## Be3Hg2S4Se in I-4m2
r²SCAN results
volume: 19.1 Å³/atom

## PbCd4S3Se2 in C2/m
PET-OMAD-S (machine-learned potential) results
bulk modulus: 66 GPa

## Au2TaNb2 in I4/mmm
HSE results
density of states within about 0.2 eV of the Fermi level: 0.512 states/eV per atom
shear modulus (Hill average): 71.58 GPa
Young's modulus (Hill average): 191.6 GPa
elastic constant C11: 268.7 GPa
elastic constant C12: 183.2 GPa
elastic constant C13: 145.7 GPa

## Zr5SSe5Te4 in P3m1
r²SCAN+D3(BJ) results
density: 5.663 g/cm³
mean distance to the nearest neighbour: 2.743 Å
lattice constant a: 3.838 Å
lattice constant c: 32.03 Å
mean distance from the Zr site to its 6 nearest neighbours: 2.763 Å